interface-adjacent O vacancy for o-HfO2(100) on a-Al2O3, distance to interface 2 = 1.9 Å, in a-Al2O3, Al coordination number 3 / HISS (remark: one site in one model; shallow levels aren't counted; a lower structure may be missing) / favoured charge state with the Fermi level at the valence band edge of orthorhombic HfO2 2 e / stable charge state with the Fermi level at the CBM of orthorhombic HfO2 0.00 e